First-principles data

Within r²SCAN+rVV10 and r²SCAN, ZnInAlSe4 (I-4) is found to have a piezoelectric stress coefficient e_33 maximized over crystal orientation of 0.22 C m⁻², a highest longitudinal piezoelectric charge constant d of 3.3 pC/N, a largest piezoelectric shear constant d of 5.9 pC/N, a hydrostatic piezoelectric strain coefficient (magnitude) of 0.0 pC/N, a longitudinal g_max of 39.1 mV m/N and a maximum thickness-mode electromechanical coupling coefficient k_t² of 0.6 %. Within r²SCAN, MgCdSi2P4 (No. 82) is found to have a piezoelectric stress coefficient e_33 maximized over crystal orientation of 0.18 C m⁻², a highest longitudinal piezoelectric charge constant d of 1.7 pC/N, a largest piezoelectric shear constant d of 3.3 pC/N, a hydrostatic piezoelectric strain coefficient (magnitude) of 0.0 pC/N, a longitudinal g_max of 17.3 mV m/N and a maximum thickness-mode electromechanical coupling coefficient k_t² of 0.2 %. Within r²SCAN, Ga2GeSe (I-42d) is found to have a piezoelectric stress coefficient e_33 maximized over crystal orientation of 0.51 C m⁻², a highest longitudinal piezoelectric charge constant d of 5.6 pC/N, a largest piezoelectric shear constant d of 10.0 pC/N, a hydrostatic piezoelectric strain coefficient (magnitude) of 0.0 pC/N, a longitudinal g_max of 38.4 mV m/N and a maximum thickness-mode electromechanical coupling coefficient k_t² of 1.5 %. Ca5Co2Sc2O12 (No. 5) was studied in r²SCAN+U and HSE06, where its piezoelectric stress coefficient e_33 maximized over crystal orientation equals 0.14 C m⁻², its highest longitudinal piezoelectric charge constant d equals 0.9 pC/N, its largest piezoelectric shear constant d equals 2.5 pC/N, its hydrostatic piezoelectric strain coefficient (magnitude) equals 0.7 pC/N, its longitudinal g_max equals 8.7 mV m/N and its maximum thickness-mode electromechanical coupling coefficient k_t² equals 0.1 %. Within r²SCAN+rVV10 and r²SCAN, CuGa5Te8 (No. 5) is found to have a piezoelectric stress coefficient e_33 maximized over crystal orientation of 0.05 C m⁻², a highest longitudinal piezoelectric charge constant d of 0.9 pC/N, a largest piezoelectric shear constant d of 2.2 pC/N, a hydrostatic piezoelectric strain coefficient (magnitude) of 0.1 pC/N, a longitudinal g_max of 7.7 mV m/N and a maximum thickness-mode electromechanical coupling coefficient k_t² of 0.0 %. Within r²SCAN, Zr2Pt2GaBi (No. 122) is found to have a piezoelectric stress coefficient e_33 maximized over crystal orientation of 0.07 C m⁻², a highest longitudinal piezoelectric charge constant d of 0.5 pC/N, a largest piezoelectric shear constant d of 1.3 pC/N, a hydrostatic piezoelectric strain coefficient (magnitude) of 0.0 pC/N, a longitudinal g_max of 2.7 mV m/N and a maximum thickness-mode electromechanical coupling coefficient k_t² of 0.0 %. Within r²SCAN, BaSrZn2O2Se2 (No. 156) is found to have a piezoelectric stress coefficient e_33 maximized over crystal orientation of 0.37 C m⁻², a highest longitudinal piezoelectric charge constant d of 5.9 pC/N, a largest piezoelectric shear constant d of 13.0 pC/N, a hydrostatic piezoelectric strain coefficient (magnitude) of 1.8 pC/N, a longitudinal g_max of 57.4 mV m/N and a maximum thickness-mode electromechanical coupling coefficient k_t² of 1.5 %. Sn3PS4F3 (R3) was studied in r²SCAN, where its piezoelectric stress coefficient e_33 maximized over crystal orientation equals 0.66 C m⁻², its hydrostatic piezoelectric strain coefficient (magnitude) equals 14.4 pC/N, its longitudinal g_max equals 329 mV m/N, its maximum thickness-mode electromechanical coupling coefficient k_t² equals 17.3 %, its max. thickness-shear k² equals 21.4 % and its largest effective transverse piezoelectric coefficient of a clamped film equals 0.54 C m⁻². Within r²SCAN+rVV10 and r²SCAN, MgHg4S5 (I-4m2) is found to have a piezoelectric stress coefficient e_33 maximized over crystal orientation of 0.73 C m⁻², a highest longitudinal piezoelectric charge constant d of 16.9 pC/N, a largest piezoelectric shear constant d of 30.9 pC/N, a hydrostatic piezoelectric strain coefficient (magnitude) of 0.0 pC/N, a longitudinal g_max of 100 mV m/N and a maximum thickness-mode electromechanical coupling coefficient k_t² of 3.8 %. WMoTeSe3 (P-6m2) was studied in r²SCAN+rVV10 and r²SCAN, where its piezoelectric stress coefficient e_33 maximized over crystal orientation equals 0.13 C m⁻², its highest longitudinal piezoelectric charge constant d equals 0.9 pC/N, its largest piezoelectric shear constant d equals 1.9 pC/N, its hydrostatic piezoelectric strain coefficient (magnitude) equals 0.0 pC/N, its longitudinal g_max equals 6.1 mV m/N and its maximum thickness-mode electromechanical coupling coefficient k_t² equals 0.1 %. Within r²SCAN+rVV10 and r²SCAN, MgIn2SnAs4 (No. 121) is found to have a piezoelectric stress coefficient e_33 maximized over crystal orientation of 0.01 C m⁻², a highest longitudinal piezoelectric charge constant d of 0.1 pC/N, a largest piezoelectric shear constant d of 0.3 pC/N, a hydrostatic piezoelectric strain coefficient (magnitude) of 0.0 pC/N, a longitudinal g_max of 1.2 mV m/N and a maximum thickness-mode electromechanical coupling coefficient k_t² of 0.0 %. Within r²SCAN+U and HSE06, CaV2O4 (No. 20) is found to have a piezoelectric stress coefficient e_33 maximized over crystal orientation of 0.05 C m⁻², a highest longitudinal piezoelectric charge constant d of 0.2 pC/N, a largest piezoelectric shear constant d of 0.9 pC/N, a hydrostatic piezoelectric strain coefficient (magnitude) of 0.0 pC/N, a longitudinal g_max of 1.3 mV m/N and a maximum thickness-mode electromechanical coupling coefficient k_t² of 0.0 %.